DFT results

## MoGeO4 [I4_1md, No. 109]
PET-OMat-S (machine-learned potential) results
lowest ω_opt(Γ) (< 0 if imaginary): 159.3 cm-1